Simulation summary

tungsten-doped R3m InGaZnO₄ with a dopant concentration of 3.1×10²¹ cm⁻³ (25% of the indium sites), crystal with Ga and Zn in separate layers, periodic array of neutral dopants, at the undoped r2SCAN lattice, no spin-orbit coupling
functional: LAK on r2SCAN geometries
remark: not checked against measurements; dopant states pin the Fermi level, so the carrier count is an estimate
tungsten character of the conduction band edge: 15 %
CBM spin splitting (minority − majority): 0.242 eV

β-Ga₂O₃:W (C2/m, [W] = 9.5×10²⁰ cm⁻³, on 2.5% of Ga sites), periodic array of neutral dopants, site beside 6 O, at the undoped r2SCAN lattice, no spin-orbit coupling
functional: TASK on r2SCAN geometries
remark: not checked against measurements
tungsten character of the conduction band edge: 2.3 %
CBM spin splitting (minority − majority): 0.022 eV

tungsten-doped R3m InGaZnO₄ with a dopant concentration of 1.4×10²¹ cm⁻³ (11.1% of the zinc sites), crystal with Ga and Zn in separate layers, periodic array of neutral dopants, at the undoped r2SCAN lattice, site symmetry m, no spin-orbit coupling
functional: r²SCAN
remark: not checked against measurements
tungsten character of the conduction band edge: 0.9 %
CBM spin splitting (minority − majority): 0.036 eV

SnO2 (P42/mnm) with W on 2.08% of the Sn sites (5.7×10²⁰ cm⁻³), periodic array of neutral dopants, at the undoped r2SCAN lattice, no spin-orbit coupling
functional: LAK on r2SCAN geometries
remark: not checked against measurements
tungsten character of the conduction band edge: 0.8 %
CBM spin splitting (minority − majority): -0.004 eV